CCC(CH3)CO(ads) → CCC(CH2)CO(ads) + H(ads) on the Ru(10-15) surface
functional: RPBE//rev-vdW-DF2
Ea from the adsorbed reactant: 1.09 eV